HSE06 (VASP, unrelaxed, k points: 2) gives B for Si in plane 2 (site 2, with 1 Ti and 4 Si as neighbours) at a contact of amorphous Ti0.50Si0.50 on Si, sample 26 a segregation energy relative to the bulk of -1.23 eV and a ΔΦ_Bn of 0.210 eV.

r2SCAN (our DFT code, on VASP's structure) predicts that wide sample 1 of the Si/amorphous Ti0.50Si0.50 interface with As in place of Si at site 7 of layer 2 (surrounded by 2 Ti and 4 Si) has a segregation energy relative to the bulk of -0.57 eV and a ΔΦ_Bn of -0.068 eV.

HSE06+SOC predicts that P substituting for Si in the film (site 24, 7 Ti and 2 Si neighbors) of the amorphous Ti0.50Si0.50/Si contact (wide sample 6) has a segregation energy relative to the bulk of -1.27 eV and a ΔΦ_Bn of -0.002 eV.